Calculated properties

MnPd(101) [P4/mmm]/La2Pd2O5(110) [P42/m] interface by r2SCAN+rVV10 -> smallest cross-interface atomic separation 1.96 Å, interface dipole barrier 3.90 eV
Sb2Se3(100) [Pnma]/Sb2S3(100) [Pnma] interface by r2SCAN+rVV10 -> separation work 0.427 J/m^2, smallest cross-interface atomic separation 3.38 Å, interface dipole barrier -0.0783 eV
Sn(110) [I41/amd]/Ni3B(001) [Pnma] interface by r2SCAN+rVV10 -> separation work 3.12 J/m^2, smallest cross-interface atomic separation 2.46 Å, work function difference (film minus the substrate) -0.299 eV
CaTe(100) [Fm-3m]/InP(110) [F-43m] interface by r2SCAN+rVV10 -> separation work 0.365 J/m^2, smallest cross-interface atomic separation 2.86 Å, interface dipole barrier -0.824 eV
interface of SrTiO3 with BaTiO3, (001) orientation, at the in-plane lattice constant of KNbO3 by a dielectric-dependent hybrid with spin–orbit coupling (remark: this method failed a lab check: barrier for electrons) -> conduction band offset of the second layer with respect to the first layer -0.149 eV
P63/mmc Cd(0001) on Fm-3m Au(111) by r2SCAN+rVV10 -> separation work 1.85 J/m^2, smallest cross-interface atomic separation 3.00 Å, work function difference (film minus the substrate) -1.31 eV
1L PtS2 contacted by Sb(01-12) by r2SCAN+rVV10 -> unrelaxed interfacial cleavage energy 0.397 J/m^2, height of the monolayer above the substrate surface 3.23 Å, WF of the contact 4.30 eV, VL shift on addition of the two-dimensional layer 0.622 eV
La(0001) [P63/mmc]/SbI3(0001) [R-3] interface by r2SCAN+rVV10 -> smallest cross-interface atomic separation 3.11 Å, interface dipole barrier -0.921 eV
K2HgO2(001) [I4/mmm]/MgO(100) [Fm-3m] interface by r2SCAN+rVV10 with HSE06 band edges -> valence band offset of the film with respect to the substrate 1.05 eV, conduction band offset of the film with respect to the substrate -2.36 eV
Mg(10-10) [P63/mmc] deposited on GaF3(01-12) [R-3c] by r2SCAN+rVV10 with HSE06 band edges (remark: this method failed a lab check: a barrier's change between two metals on one substrate) -> Ec − EF at the interface 0.198 eV, EF − Ev at the interface 7.56 eV
Cmc21 Ca3Ti2O7(100) on Fm-3m MgS(100) by r2SCAN+rVV10 -> separation work 1.54 J/m^2, smallest cross-interface atomic separation 2.19 Å, interface dipole barrier -2.85 eV
Ba3V2O8(01-12) [R-3m]/SrHfO3(001) [Pnma] interface by r2SCAN+rVV10 with HSE06 band edges -> valence band offset of the film with respect to the substrate -0.406 eV, conduction band offset of the film with respect to the substrate -0.806 eV